DFT results

rhombohedral Bi2FeAlO6 (space group No. 146), under biaxial strain of -2% in the (0001) plane
functional: PBE+U
remark: not the ground state
maximum local spin moment: 4.109 μB

hexagonal Ni2Ge (space group No. 194), at the lattice parameters of Pt2Ge
functional: PBEsol
remark: doubtful: the k-mesh, or the interpolation on it, may be too coarse
density of states within about 0.2 eV of the Fermi energy: 0.858 states/eV per atom

Si5Ge3 (space group P-43m), -3% biaxial strain in the (110) plane, other dimensions held
functional: PBEsol
mean NN distance: 2.323 Å
distance from germanium to the closest atom in its first coordination shell: 2.338 Å
longest Ge bond length in the first coordination shell: 2.356 Å

rhombohedral HfSi2N4 (space group No. 160), at the lattice parameters of GeSi2N4
functional: r²SCAN+rVV10
mh* (harmonic average over directions): 0.934 mₑ

monoclinic Pb3Ti2SnO9 (space group No. 6)
functional: PBE
CBM effective mass: 1.54 mₑ

Rb4HfSe4 (space group P-43m)
functional: PBEsol
shear modulus (VRH average): 7.51 GPa
E_Hill: 19.43 GPa
stiffness matrix element C11: 30.22 GPa
stiffness matrix element C12: 8.51 GPa
stiffness matrix element C44: 5.84 GPa

monoclinic Cd3S2Te (space group No. 12)
functional: MACE-MPA-0 (machine-learned potential)
cell volume per atom: 23.9 Å³/atom

rock-salt ZnO, [110], [001] shear strain component = +1.5%
functional: PBE+D3(BJ)
energy relative to the unstrained structure: 0.570 meV per atom
tangential stress: 1.250 GPa